First-principles data

Within ωB97M-V/SMD//B3LYP-D4, transition state 3 of the HfF₃-OHf(OH)₃ + HF₂⁻ reaction in water (Hf–O scission pathway, cluster model of HfO₂) (3 further explicit waters, etchant at 1 mol/L, a path on which the metal first binds the new group; at this point: Hf-O breaks) is found to have a Hf-O Wiberg bond order (bond to the leaving group) of 0.15, an intrinsic atomic orbital charge on the central Hf of 1.88 e and an intrinsic atomic orbital charge on the leaving O of -0.85 e.

intermediate 2 of the Hf(OH)₃-OHf(OH)₃ + HF₂⁻ reaction in water (Hf–O scission, cluster model of HfO₂) (3 further explicit waters, etchant at 1 mol/L, a path on which the metal first binds the new group; at this point: with the bond whole and a new group other than water on the metal) was studied in ωB97M-V/SMD//B3LYP-D4, where its Hf-O Wiberg bond order (bond to the leaving group) equals 0.42.